DFT results

We ran PET-MAD-S 1.6+D3(BJ) (machine-learned potential) on TeAsBr in P3m1 and found that its lowest zone-centre optic mode frequency (negative when imaginary) is 70.38 cm-1. We ran BEEF-vdW on Y2Sc2O (yttrium scandium oxide) in P4/mmm and found that its formation energy from the elements is -1.16 eV per atom.